Simulation summary

With RPA@r2SCAN, we obtain for intermetallic Ni2Al in I4/mcm a ΔE_f of -0.15 eV per atom. Calculations on intermetallic WCo3Ni4 in I4/mmm with r2SCAN meta-GGA yield a density of states N(E) averaged over approximately E_F ± 0.2 eV of 0.876 states/eV per atom, a spin polarization around the Fermi energy of -41.09 % and a maximum spin magnetic moment on a single atom of 2.007 μ_B. Calculations on In3Al2P3As2 in R3m with HSE06 hybrid DFT yield a theoretical VBM–CBM gap of 1.47 eV. Calculations on Mg4In3Sn in P4/mmm with AM05 yield a volume of 23.0 Å^3/atom. Calculations on orthorhombic YNiO3 with BEEF-vdW yield a magnetic moment of 0.18 Bohr magnetons per atom. With r2SCAN meta-GGA, we obtain for intermetallic Ta2RuPt in Cmmm (+1.6% uniaxial strain along [001], other dimensions held) a mean NN distance of 2.742 Å, a minimum distance from Pt to its nearest neighbors of 2.776 Å and a maximum distance from Pt to its first-shell neighbors of 2.946 Å. Calculations on UFe2Ge2 in I4/mmm with DFT (PBEsol) (remark: doubtful) yield a magnetic moment of 0.18 Bohr magnetons per atom. Calculations on Cs4CrGeBr12 in R-3m with DFT (PBEsol) yield a lattice constant a of 7.475 Å, a unit cell dimension c of 36.68 Å, a density of 4.533 g/cm³, a mean NN distance of 2.751 Å, a minimum distance from Cr to its nearest neighbors of 2.454 Å and a maximum distance from Cr to its first-shell neighbors of 2.454 Å. Calculations on C4H8N2O2Se in P-1 (+1.5% uniaxial strain along [010]) with rVV10 yield a volume of 9.7 Å^3/atom. Calculations on intermetallic AlYMg2 in Fm-3m with DFT (PBEsol) yield a ΔE_f of -0.07 eV per atom. Calculations on 15R-SiC (-1.6% uniaxial strain along [1-100]) with OFR2 yield a harmonic mean of the directional hole effective masses of 0.677 mₑ. Experimentally, unstrained SiC (phase not stated) has a hole mass of 1 m_e. Calculations on an ultrathin sheet of ScSb3Se4Te2 (+2% uniaxial strain in its plane, at right angles to a shortest lattice vector) with HSE06 hybrid DFT yield a theoretical minimum vertical band gap of 1.689 eV. Calculations on GaAl6NAs6 in Cm (-2.4% uniaxial strain along [100]) with MACE-MPA-0 (machine-learned potential) yield a strain energy E_s of 2.071 meV/atom and a uniaxial stress σ (positive in tension) of -1.264 GPa. Calculations on Sb6TeO12 in R-3 with r2SCAN meta-GGA yield a volume of 16.7 Å^3/atom. With DFT-LDA, we obtain for intermetallic Zn4NiMnGa2 in P4/mmm (remark: not the ground state) a theoretical VBM–CBM gap of 0.00 eV. Calculations on the molybdenum vanadium silicide Mo2VSi2 in P4/mbm (-2.4% biaxial strain in the (001) plane) with r2SCAN meta-GGA yield a volume of 13.6 Å^3/atom.